[r2SCAN+rVV10] L-antimony(III) oxyfluoride: crystal density = 5.38 g/cm³, energy relative to the most stable decomposition products = -9 meV per atom, E_coh per atom = 4.12 eV per atom